Computed values

At the r2SCAN level, P substitutionals on Ti sites at the (131) TB in C54 TiSi₂ (2.74 solute atoms per nm², with a the shortest axis and c the longest) shows a shortest P-Si distance of 2.39 Å, a shortest P-Ti distance of 2.49 Å, a Bader charge of the P solute of -1.21 e and an expansion normal to the boundary, relative to the clean one of 0.01 Å.